DFT results

1. product complex of the gas-phase protolysis Co(Me-amd)2 + HCl → Co(Me-amd)Cl + HMe-amd, quartet; HMe-amd: N,N'-dimethylacetamidine, Me-amd: N,N'-dimethylacetamidinate: r²SCAN-D4//ωB97X-D3(BJ) (remark: not checked against measurements) H(298 K) − ΣH(free reactants, 298 K) -161.2 kJ mol⁻¹
2. intermediate along the gas-phase ligand metathesis NbBr₅ + Al(N(CH₃)₂)3 → Nb(N(CH₃)₂)Br₄ + Al(N(CH₃)₂)2Br, singlet state, old and new bonds both present: r²SCAN-D4//ωB97X-D3(BJ) (remark: not checked against measurements) H(298 K) − ΣH(free reactants, 298 K) -115.6 kJ mol⁻¹
3. intermediate complex in the ligand exchange WOF₄ + TiCl₄ → WOClF₃ + TiCl₃F in the gas phase, singlet state, old and new bonds both present: r²SCAN-D4//ωB97X-D3(BJ) (remark: not checked against measurements) H(298 K) − ΣH(free reactants, 298 K) -25.0 kJ mol⁻¹
4. post-reaction complex of the ligand exchange MoF₆ + GeH₄ → MoHF₅ + GeH₃F in the gas phase, spin singlet: PW6B95-D3(BJ)//ωB97X-D3(BJ) (remark: not checked against measurements) H(298 K) − ΣH(free reactants, 298 K) 22.1 kJ mol⁻¹
5. reactant complex of the gas-phase ligand exchange Hf(N(CH3)2)3Cp + SiH2Cl2 → Hf(N(CH3)2)2CpCl + SiH2ClN(CH3)2, spin singlet: ωB97M-V//ωB97X-D3(BJ) (remark: not checked against measurements) H(298 K) − ΣH(free reactants, 298 K) -34.6 kJ mol⁻¹
6. entrance-channel complex of the gas-phase CrO₂Cl₂ + SiCl₃ → CrO₂Cl + SiCl₄ abstraction, S = 1/2: ωB97M-V//ωB97X-D3(BJ) (remark: not checked against measurements) H(298 K) − ΣH(free reactants, 298 K) -7.7 kJ mol⁻¹
7. post-reaction complex of the silylation Ti(CH₃)Cl₃ + SiH₂Cl₂ → Ti(SiHCl₂)(CH₃)Cl₂ + HCl in the gas phase, spin singlet: ωB97M-V//ωB97X-D3(BJ) (remark: not checked against measurements) H(298 K) − ΣH(free reactants, 298 K) 145.6 kJ mol⁻¹
8. reactant complex of the gas-phase oxidative addition NbCp(CO)3 + SiH2Cl2 → NbH(SiHCl2)Cp(CO)3, spin singlet: PBE0-D3(BJ)//ωB97X-D3(BJ) (remark: not checked against measurements) H(298 K) − ΣH(free reactants, 298 K) -63.2 kJ mol⁻¹
9. the product complex of the gas-phase ligand exchange ReF6 + Zn(C2H5)2 → Re(C2H5)F5 + Zn(C2H5)F, doublet: ωB97M-V//ωB97X-D3(BJ) (remark: not checked against measurements; strong spin-orbit coupling is left out) H(298 K) − ΣH(free reactants, 298 K) -149.4 kJ mol⁻¹
10. the reactant complex of the gas-phase protolysis ScCl3 + HBr → ScBrCl2 + HCl, singlet: ωB97M-V//ωB97X-D3(BJ) (remark: not checked against measurements) H(298 K) − ΣH(free reactants, 298 K) -55.4 kJ mol⁻¹
11. reactant complex (RC) for ScBr₃ + HN(CH₃)₂ → Sc(N(CH₃)₂)Br₂ + HBr (protolysis, gas phase), spin singlet: r²SCAN-D4//ωB97X-D3(BJ) (remark: not checked against measurements) H(298 K) − ΣH(free reactants, 298 K) -173.8 kJ mol⁻¹
12. the reactant complex of the gas-phase ligand exchange TaH2Br3 + AlH3 → TaH3Br2 + AlH2Br, singlet: r²SCAN-D4//ωB97X-D3(BJ) (remark: not checked against measurements) H(298 K) − ΣH(free reactants, 298 K) -139.6 kJ mol⁻¹
13. entrance-channel complex of the gas-phase ReF₆ + CH₃ → ReF₅ + CH₃F abstraction, multiplicity = 3: PBE0-D3(BJ)//ωB97X-D3(BJ) (remark: not checked against measurements; strong spin-orbit coupling is left out) H(298 K) − ΣH(free reactants, 298 K) -2.7 kJ mol⁻¹
14. product complex of the gas-phase ligand exchange SiH2I2 + Al(N(CH3)2)3 → SiH2IN(CH3)2 + Al(N(CH3)2)2I, spin singlet: PBE0-D3(BJ)//ωB97X-D3(BJ) (remark: not checked against measurements) H(298 K) − ΣH(free reactants, 298 K) -183.1 kJ mol⁻¹
15. gas-phase Mo(CH₃)₃F₃···Al(CH₃)₃ adduct formed prior to ligand exchange to Mo(CH₃)₄F₂ and Al(CH₃)₂F, spin singlet: ωB97M-V//ωB97X-D3(BJ) (remark: not checked against measurements) H(298 K) − ΣH(free reactants, 298 K) -68.7 kJ mol⁻¹
16. product complex of the gas-phase reaction Zr(N(CH3)2)4 + C6H5OH → Zr(OC6H5)(N(CH3)2)3 + HN(CH3)2, singlet; second reactant: a molecular model of a phenolic hydroxyl; surface modeled: an oxidised carbon mask, or a resist: PW6B95-D3(BJ)//ωB97X-D3(BJ) (remark: not checked against measurements) H(298 K) − ΣH(free reactants, 298 K) -148.9 kJ mol⁻¹